Calculated properties

When the molybdenum chromium boride MoCrB4 [R-3m] is calculated with r2SCAN, the shear modulus is 237 GPa and the Young's modulus is 553 GPa.
We ran r²SCAN+rVV10 on PdF4 [Cmmm] and found that its shear modulus is 26 GPa and its Young's modulus is 66 GPa.
When HoAl3 [Pm-3m] is calculated with PBE, the shear modulus is 62.4 GPa and the Young's modulus is 148 GPa.
When Li5OCl3 [P4/mmm] is calculated with r2SCAN, the shear modulus is 27.9 GPa and the Young's modulus is 68 GPa.
When AlSiP [P3m1] is calculated with r2SCAN, the shear modulus is 56 GPa and the Young's modulus is 139 GPa.
We ran r2SCAN on the lutetium cobalt beryllium silicide LuCoBeSi [Cmc2_1] and found that its shear modulus is 50 GPa and its Young's modulus is 132 GPa.
When MgB2C2 [Imm2] is calculated with r2SCAN, the shear modulus is 110.2 GPa and the Young's modulus is 269 GPa.
We ran PBE on Mo2BC (molybdenum borocarbide) [Cmcm] and found that its shear modulus is 187 GPa and its Young's modulus is 469 GPa. In the lab, Mo2BC (Cmcm) shows a Young's modulus of 460 GPa (orthorhombic).
When YCo2B6 [Cmmm] is calculated with r2SCAN, the shear modulus is 160 GPa and the Young's modulus is 388 GPa.
We ran r2SCAN on Ta3Mo2N2 [I4/mmm] and found that its shear modulus is 141.6 GPa and its Young's modulus is 367 GPa.
When the Tm-Mg-Ag compound Tm3Mg4Ag2 [P-62m] is calculated with PBE, the shear modulus is 17 GPa and the Young's modulus is 47 GPa.
When the Sr-Ir-Zn compound Sr3Ir4Zn8 [I4/mmm] is calculated with r²SCAN+rVV10, the shear modulus is 29 GPa and the Young's modulus is 78 GPa.